DFT results

Formula; Space group; Case; Theory; Ionization energy [eV]
ZnSiO3 (zinc metasilicate); No. 160; (11-20) slab, slab thickness = 11.0 Å; GGA-PBEsol; 6.84
SrCaMgAsSb; No. 36; (110) slab, slab thickness = 8.7 Å; LDA; 2.87
HgP2; No. 194; (11-20) slab, slab thickness = 4.9 Å; r²SCAN; 4.89
BeZn4S3Te2; No. 160; (11-20) slab, slab thickness = 3.9 Å; LDA; 6.08
ordered Hf0.25Zr0.75Se2; No. 166; 2D form, 2-layer; GAM; 5.44
ordered In0.5Ga0.5As; No. 26; (010) slab, slab thickness = 14.4 Å; HSE; 5.13
Li3YAs2; No. 164; (10-10) slab, slab thickness = 10.9 Å; HSEsol; 4.22
KSnH; No. 40; (100) slab, slab thickness = 7.0 Å; GGA-PBEsol; 2.59